Calculations on GeO6Si2 (space group C222) (+1% uniaxial deformation along [010]) with PBE yield a lattice constant a of 5.192 Å, a lattice constant b of 9.233 Å, a lattice constant c of 5.693 Å, a density of 2.736 g/cm³, a mean distance to the nearest neighbour of 1.648 Å and a shortest distance from O to its first shell of neighbours of 1.630 Å. Calculations on CuNi (space group P4/nmm) with PBEsol yield a lattice constant a of 2.475 Å, a lattice constant c of 7.038 Å, a density of 9.418 g/cm³, a mean distance to the nearest neighbour of 2.448 Å and a shortest distance from Ni to another atom of 2.421 Å. Calculations on Ba2HfO6Pb (space group P4/mmm) (+1.2% uniaxial deformation along [001]) with r²SCAN yield a lattice constant a of 4.221 Å, a lattice constant c of 8.546 Å, a density of 8.248 g/cm³, a mean distance to the nearest neighbour of 2.275 Å, a shortest distance from O to its first shell of neighbours of 2.077 Å and a longest distance from O to its first shell of neighbours of 2.196 Å. Calculations on MnZnTe2 (space group Cm) (+0.75% biaxial strain in the (010) plane) with PBE yield a lattice constant a of 7.578 Å, a lattice constant b of 4.376 Å, a lattice constant c of 7.725 Å, a density of 5.151 g/cm³, a mean distance to the nearest neighbour of 2.686 Å and a shortest distance from Zn to its first shell of neighbours of 2.683 Å.